Simulation summary

At the r2SCAN level, BaNi3Al2 (P6/mmm) shows a Ba 5p PDOS per atom integrated over occupied states of 5.9, an occupied Ba 5p band centre relative to EF of -13.35 eV, a Ni 3d PDOS per atom integrated over occupied states of 9.0, an occupied Ni 3d band centre relative to EF of -1.92 eV, an Al 3p PDOS per atom integrated over occupied states of 2.5 and an occupied Al 3p band centre relative to EF of -3.23 eV.

At the r2SCAN level, LaCu6Au6 (Immm) shows a L* of 82, an a* of 4, a CIELAB b* of 8 and a C* (CIELAB color) of 9.

At the r2SCAN level, Nb4Ir5Ga (Pmmm) shows an absorptive part of the interband relative permittivity at 3 eV of 23 and an absorptive part of the interband relative permittivity at 5 eV of 14.

At the HSE06 level, NbMnRuGe (F-43m) shows a computed smallest direct gap of 1.10 eV, a computed E_gap with SO coupling of 0.31 eV and a computed smallest direct gap including spin–orbit coupling (SOC) of 1.07 eV.

According to r2SCAN, CrMn2SbN (P4/mmm) has a density of electronic states at εF of 0.31 per eV per atom.

According to r2SCAN, MnPd7Sb2 (I4/mmm) has a Mn 3d PDOS per atom integrated over occupied states of 5.4, an occupied Mn 3d band centre relative to EF of -3.02 eV, a Pd 4d PDOS per atom integrated over occupied states of 9.4, an occupied Pd 4d band centre relative to EF of -3.03 eV, a Sb 5s PDOS per atom integrated over occupied states of 1.6 and an occupied Sb 5s band centre relative to EF of -10.20 eV.

According to r2SCAN, Ti4SnC3 (P63/mmc) has a 3d-projected local density of states at the Fermi level per eV per titanium atom of 0.56, a 5s-projected local density of states at the Fermi level per eV per tin atom of 0.012, a 5p-projected local density of states at the Fermi level per eV per tin atom of 0.11 and a 2p-projected local density of states at the Fermi level per eV per carbon atom of 0.050.

According to r2SCAN, Ba3Np2O7 (I4/mmm) has an energy offset ΔE to the next same-spin valence band of 0.10 eV.

According to r2SCAN, PdPt2Al2 (P4/mbm) has a bare conduction-electron plasma energy Ep of 5.07 eV, a minimum principal-axis bare plasma energy ħω_p,min of 4.53 eV, a lowest volume plasmon energy Ep of 16.11 eV, a −Re(ε)/Im(ε) at a wavelength of 633 nm of 0.14, a solar absorptance of an opaque sample of 38 % and a visible light transmittance of a 10 nm film of 29 %.

At the r2SCAN level, ordered Ba0.5Ca0.5PdZn (P-3m1) shows a mean Bader charge on barium atoms of 1.25 e, a mean Bader charge on calcium atoms of 1.37 e, a mean Bader charge on palladium atoms of -1.15 e and a mean Bader charge on zinc atoms of -0.16 e.

According to r2SCAN, Ti6GaSn (Pm-3) has a net magnetic moment μ of 0.85 Bohr magnetons per atom.

At the r2SCAN level, Li3ZnGa (P21/m) shows an absorption cross section per unit volume of a small sphere in water from 400 to 700 nm of 21 μm²/μm³ and an absorption cross section per unit volume of a small sphere in water from 700 to 1350 nm of 7.2 μm²/μm³.

At the r2SCAN level, TiSnO4 (I41md) shows a hole effective mass mh* in the (001) plane of 1.6 m₀ and a c-axis hole effective mass of 2.3 m₀.

At the r2SCAN level, Ba2EuTaO6 (R-3) shows a band gap pressure coefficient of 11.3 meV/GPa, a computed band gap volume deformation potential of -1.56 eV, a computed aV (lowest direct gap) of -1.19 eV, a fractional change in magnetic moment per fractional change in volume of 0.13 and a hydrostatic bulk modulus of 139 GPa.

According to r2SCAN, Ca3Pd2Au (P4/mmm) has an absorptive part of the interband relative permittivity at 0.5 eV of 16, an absorptive part of the interband relative permittivity at 0.75 eV of 39, an absorptive part of the interband relative permittivity at 1 eV of 52, an absorptive part of the interband relative permittivity at 1.25 eV of 36, an absorptive part of the interband relative permittivity at 1.5 eV of 15 and an absorptive part of the interband relative permittivity at 2 eV of 6.2.

At the r2SCAN level, LiTlZn2O4 (I-42m) shows an average volume per atom of 12.7 Å3/atom.